Simulation summary

At the DFT (r2SCAN) level, Hg2MgZnSe4 [Ama2] shows a mean electron effective mass of 0.06 electron masses.
According to DFT-PBEsol, LaHI2 [R3m] (remark: doubtful) has a mean electron effective mass of 0.99 electron masses.
According to rVV10, C6H4ClNO2 [P-1] has a mean electron effective mass of 1.50 electron masses.
According to DFT-PBEsol, ullmannite-type IrBiSe has a mean electron effective mass of 0.29 electron masses.
At the DFT (r2SCAN) level, Ga5AlP2As4 [Pmm2] (+1.8% shear strain between [010] and [001]) (remark: doubtful) shows a mean electron effective mass of 0.18 electron masses.
At the r2SCAN+D4 level, C2H4S2 [Pna2_1] (shear strain of +1.5% between the [010] and [100] directions) (remark: doubtful: the cell may not be fully relaxed) shows a mean electron effective mass of 2.44 electron masses.
At the DFT-PBEsol level, β-Al2TiO5 (under biaxial strain of +2.4% in the (001) plane) shows a mean electron effective mass of 2.87 electron masses.
At the vdW-DF2 level, TlH2N [P2_1/m] shows a mean electron effective mass of 0.34 electron masses.
According to DFT (r2SCAN), Mg5CdS2Se4 [P1] has a mean electron effective mass of 0.23 electron masses.
At the DFT (LDA) level, InGa2BAs4 [P-4m2] (remark: doubtful: the gap is so narrow that the bands may be inverted) shows a mean electron effective mass of 0.03 electron masses.
According to DFT-PBEsol, BaSi7P10 [P1] (under biaxial strain of +0.8% in the (001) plane) has a mean electron effective mass of 0.33 electron masses.
At the DFT (r2SCAN) level, RbAgSiCl6 [P312] shows a mean electron effective mass of 0.83 electron masses.
According to DFT-PBEsol, BaSbH [P1] (under biaxial strain of -1.5% in the (010) plane) (remark: doubtful: the gap is so narrow that the bands may be inverted) has a mean electron effective mass of 0.17 electron masses.
At the r2SCAN+D3(BJ) level, C6H6N2O2Te [P-1] (external pressure of 1 GPa) shows a mean electron effective mass of 2.03 electron masses.
At the MGGAC level, Pb2GeCl6 [C2/m] (on the lattice of Pb2GeBr6) shows a mean electron effective mass of 0.82 electron masses.
At the optB88-vdW level, α-WO3 [P4/ncc] (+3.6% [100] uniaxial strain) shows a mean electron effective mass of 0.23 electron masses. When unstrained WO3 (P21/c) is measured, the electron mass is 0.9 m_e (298 K, approximate value).